Computed values

r²SCAN predicts that Si (Fd3̄m) (under a constant hydrostatic pressure of 4 GPa, in tension along [100], other stresses relaxed, stress and strain counted from the hydrostatic state) (remark: not checked against measurements) has a tensile σ_ideal (first true-stress peak) of 32.7 GPa and a nominal tensile strain at the stress maximum of 25 %. GGA-PBEsol gives the Σ9 (221)[1-10] symmetric tilt grain boundary in CsCl-type NiAl (pulled along its normal at 0 K with the lateral lattice held, 56-site bicrystal 4.0 Å across at its narrowest with boundaries 14 Å apart, 450 eV cutoff) (remark: not checked against measurements; a lower structure of the boundary may exist; usually a few % past an instability) a highest normal stress reached in ideal tensile deformation of 22.3 GPa. r²SCAN gives the Σ9 (114)[1-10] symmetric tilt grain boundary in bcc W (pulled along its normal at 0 K with the lateral lattice held, 34-site bicrystal 4.5 Å across at its narrowest with boundaries 13 Å apart, 450 eV cutoff) (remark: not checked against measurements; usually a few % past an instability) a highest normal stress reached in ideal tensile deformation of 34.2 GPa. HSE06 on r²SCAN geometries gives gallium arsenide (GaAs) (F4̄3m) (in tension along [110], other stresses relaxed) (remark: the same calculation in r2SCAN missed its lab check; a rough estimate, from a coarse k-mesh) an ideal tensile strength estimated at the r2SCAN peak strain of 14.1 GPa. r²SCAN gives a periodically ordered alloy containing 1 Cd_Al per 8 Al lattice sites in aluminum nitride (AlN) (P6₃mc) (wurtzite structure, neutral Al7CdN8 cell of symmetry P3m1, in tension along [0001], other stresses relaxed) (remark: not checked against measurements; earlier instabilities weren't tested; the crystal gives way abruptly) a tensile σ_ideal (first true-stress peak) of 33.6 GPa and a nominal tensile strain at the stress maximum of 13.8 %. HSE06 on r²SCAN geometries predicts that C (Fd3̄m) (in tension along [221], other stresses relaxed) (remark: the same calculation in r2SCAN missed its lab check) has an ideal tensile strength estimated at the r2SCAN peak strain of 103.5 GPa. RPBE gives a periodically ordered alloy containing 1 Sn_Ge per 2 Ge lattice sites in Ge (Fd3̄m) (neutral GeSn cell of symmetry F-43m, in tension along [111], other stresses relaxed) (remark: not checked against measurements; earlier instabilities weren't tested) a tensile σ_ideal (first true-stress peak) of 8.15 GPa, a nominal tensile strain at the stress maximum of 17.5 % and a solute-induced relative change in the host's ideal strength in tension of -25.3 %. r²SCAN gives Mo (Im-3m) (under a constant hydrostatic pressure of 4 GPa, in tension along [111], other stresses relaxed, stress and strain counted from the hydrostatic state) (remark: not checked against measurements) a tensile σ_ideal (first true-stress peak) of 33.9 GPa and a nominal tensile strain at the stress maximum of 25 %.